gaseous InF3(PMe3), name: trifluoro(trimethylphosphine)indium by ωB97M-V//ωB97X-D3(BJ) (remark: not checked against measurements) -> vertical ionization potential 10.63 eV, adiabatic ionisation energy (cation relaxes to weakly associated fragments) 8.98 eV, EA (adiabatic) 1.06 eV, anion VDE 2.52 eV
gaseous SnClBr2, name: dibromochlorotin by CCSD(T)//ωB97X-D3(BJ) (remark: not checked against measurements) -> vertical ionization potential 9.17 eV, adiabatic ionization potential 8.35 eV, VEA 3.36 eV, EA (adiabatic) 4.09 eV, anion VDE 4.51 eV
gaseous IrCp(C2H4), name: (cyclopentadienyl)(ethylene)iridium by B2GP-PLYP-D3(BJ)//ωB97X-D3(BJ) (remark: not checked against measurements) -> vertical ionization potential 7.13 eV, adiabatic ionization potential 6.86 eV, VEA 0.66 eV, EA (adiabatic) 0.88 eV, anion VDE 1.09 eV
gaseous RuO(OH), name: hydroxooxoruthenium by ωB97M-V//ωB97X-D3(BJ) (remark: not checked against measurements; a ground state's spin is unsure) -> vertical ionization potential 8.50 eV, adiabatic ionization potential 8.38 eV, VEA 1.39 eV, EA (adiabatic) 1.55 eV, anion VDE 1.64 eV
gaseous CrO(OH), name: hydroxooxochromium by PBE0-D3(BJ)//ωB97X-D3(BJ) (remark: not checked against measurements; the double hybrid and the other functionals disagree) -> vertical ionization potential 8.93 eV, anion VDE 1.60 eV
gaseous IrFCl3, name: trichlorofluoroiridium by r²SCAN-D4//ωB97X-D3(BJ) (remark: not checked against measurements; includes a large, rough spin-orbit shift; an electronic state is unsure) -> vertical ionization potential 10.30 eV
gaseous MoHF2, name: difluorohydridomolybdenum by r²SCAN-D4//ωB97X-D3(BJ) (remark: not checked against measurements) -> vertical ionization potential 9.20 eV, adiabatic ionization potential 8.90 eV, VEA 0.73 eV, EA (adiabatic) 1.30 eV, anion VDE 2.06 eV
gaseous As(CF3), name: (trifluoromethyl)arsenic by r²SCAN-D4//ωB97X-D3(BJ) (remark: not checked against measurements) -> vertical ionization potential 10.09 eV, first adiabatic ionization energy (cation relaxes to a rearranged structure) 8.51 eV, VEA 1.59 eV, EA (adiabatic) 1.73 eV, anion VDE 1.82 eV